Computed values

When gaseous AlCl(OMe) (name: chloro(methoxo)aluminium) is calculated with ωB97X-D3(BJ), the Al–Cl distance is 2.115 Å, the Al–O distance is 1.682 Å and the angle Cl-Al-O is 118 deg.
When the encounter complex for gas-phase conversion of RhCl(CO)₂ and AlH₃ into RhH(CO)₂ and AlH₂Cl by ligand exchange (singlet) is calculated with ωB97X-D3(BJ), the Al–Cl separation for the bond created by the reaction is 4.29 Å and the MBO of the Al–Cl bond that forms in the reaction is 0.04.